First-principles data

| Crystal | Space group | Case | Theory | CBM depth below vacuum [eV] |
|---|---|---|---|---|
| YVO4 | I4_1/amd | (110) surface, 7.5 Å film | GGA-PBEsol | 4.79 |